DFT results

| Formula | Space group | Theory | Result |
|---|---|---|---|
| Mo5Re3 | P-4m2 | PBEsol | phonon-limited resistivity at 300 K along the best direction 52.26 μΩ cm; ratio of the highest to the lowest resistivity by direction 1.06; phonon-limited resistivity at 77 K by Ziman's formula 8.24 μΩ cm; rise of the phonon-limited resistivity with temperature at 300 K 0.36 % per K; Drude lifetime of the electrons at 300 K 3.8 fs; plasma energy in PBEsol 4.93 eV |
| Zn₂LaAs₂ | P-3m1, trigonal | PBEsol | phonon-limited resistivity at 300 K along the best direction 31.35 μΩ cm; ratio of the highest to the lowest resistivity by direction 7.96; phonon-limited resistivity at 77 K by Ziman's formula 8.60 μΩ cm; rise of the phonon-limited resistivity with temperature at 300 K 0.35 % per K; Drude lifetime of the electrons at 300 K 7.0 fs; plasma energy in PBEsol 3.96 eV |
| Sc2ON | P4/mmm | PBEsol | phonon-limited resistivity at 300 K along the best direction 10.41 μΩ cm; ratio of the highest to the lowest resistivity by direction 1.11; phonon-limited resistivity at 77 K by Ziman's formula 0.37 μΩ cm; rise of the phonon-limited resistivity with temperature at 300 K 0.49 % per K; Drude lifetime of the electrons at 300 K 12.6 fs; plasma energy in PBEsol 5.90 eV |
| LaCuSb2 | P4/nmm | PBEsol | phonon-limited resistivity at 300 K along the best direction 20.08 μΩ cm; ratio of the highest to the lowest resistivity by direction 7.43; resistivity at 300 K of a square wire 8 nm wide 41.9 μΩ cm |
| PtTe | R-3m | r2SCAN | phonon-limited resistivity at 300 K along the best direction 10.80 μΩ cm |
| LaCoSi3 | I4mm | PBEsol | phonon-limited resistivity at 300 K along the best direction 24.54 μΩ cm; ratio of the highest to the lowest resistivity by direction 1.35; phonon-limited resistivity at 77 K by Ziman's formula 2.65 μΩ cm; rise of the phonon-limited resistivity with temperature at 300 K 0.40 % per K; Drude lifetime of the electrons at 300 K 12.8 fs; plasma energy in PBEsol 3.76 eV |
| Ir₂YGe₂ | I4/mmm, tetragonal | PBEsol | phonon-limited resistivity at 300 K along the best direction 15.50 μΩ cm; ratio of the highest to the lowest resistivity by direction 2.63; phonon-limited resistivity at 77 K by Ziman's formula 4.78 μΩ cm; rise of the phonon-limited resistivity with temperature at 300 K 0.355 % per K; Drude lifetime of the electrons at 300 K 10.1 fs; plasma energy in PBEsol 4.29 eV |
| Sn₃Hf₄B₄ | R3m, rhombohedral | r2SCAN | phonon-limited resistivity at 300 K along the best direction 7.85 μΩ cm; ratio of the highest to the lowest resistivity by direction 6.24; phonon-limited resistivity at 77 K by Ziman's formula in r2SCAN 1.78 μΩ cm; rise of the phonon-limited resistivity with temperature at 300 K in r2SCAN 0.381 % per K; Drude lifetime of the electrons at 300 K in r2SCAN 20.3 fs; plasma energy in r2SCAN 4.70 eV |
| Ir₂LiGe | Fm-3m, cubic | PBEsol | phonon-limited resistivity at 300 K along the best direction 2.91 μΩ cm; ratio of the highest to the lowest resistivity by direction 1.00; phonon-limited resistivity at 77 K by Ziman's formula 0.48 μΩ cm; rise of the phonon-limited resistivity with temperature at 300 K 0.367 % per K; Drude lifetime of the electrons at 300 K 32.1 fs; plasma energy in PBEsol 7.24 eV |
| Cu₂Sb | P4/nmm, tetragonal | PBEsol | phonon-limited resistivity at 300 K along the best direction 8.60 μΩ cm; ratio of the highest to the lowest resistivity by direction 1.20; phonon-limited resistivity at 77 K by Ziman's formula 1.73 μΩ cm; rise of the phonon-limited resistivity with temperature at 300 K 0.35 % per K; Drude lifetime of the electrons at 300 K 12.4 fs; plasma energy in PBEsol 6.59 eV |
| Hf3Te2 | I4/mmm | r2SCAN | phonon-limited resistivity at 300 K along the best direction 42.70 μΩ cm |
| Zr₂Ge₂SbTe | P4mm, tetragonal | PBEsol | phonon-limited resistivity at 300 K along the best direction 20.87 μΩ cm; ratio of the highest to the lowest resistivity by direction 5.90; phonon-limited resistivity at 77 K by Ziman's formula 4.42 μΩ cm; rise of the phonon-limited resistivity with temperature at 300 K 0.36 % per K; Drude lifetime of the electrons at 300 K 14.1 fs; plasma energy in PBEsol 3.46 eV |